{"compound": "Mg₂RhSi", "space_group": "No. 194", "system": "neutral vacant rhodium site, 32-atom cell", "method": "HSEsol", "DOS near E_F (about ±0.4 eV) [states/eV per atom]": 0.180}
{"compound": "(0001)-oriented Au₂Sb surface", "space_group": "No. 194", "system": "4.3 Å film", "method": "r²SCAN+SOC", "surface formation energy [J/m^2]": 1.24}
{"compound": "(101̄0)-oriented Sc₃Ru₂NiSn₃ surface", "space_group": "No. 189", "system": "12.8 Å film", "method": "HSE06", "remark": "doubtful: it includes the strain energy of another functional's geometry", "surface formation energy [J/m^2]": 1.66}
{"compound": "WMo₂ReS₈", "space_group": "No. 8", "system": "two-dimensional crystal, 1 layer", "method": "r²SCAN+D3(BJ)", "work function Φ [eV]": 4.18}